formula & symmetry & system & functional & remark & result \\
\hline
Cs2Rb2OI2 & I4/mmm & - & r²SCAN+D3(BJ)-ATM & doubtful & orientationally averaged effective hole mass (harmonic average) 1.524 m_0 \\
NiAs-type SnPt & - & +1.5% biaxial strain in the (0001) plane, other dimensions held & SG4 & - & DOS near E_F (about ±0.2 eV) 0.375 states/eV per atom; mean carrier speed at the Fermi energy 9.709 10⁵ m/s; E_strained − E_unstrained 9.172 meV per atom; mean in-plane stress (negative in compression) 4.587 GPa \\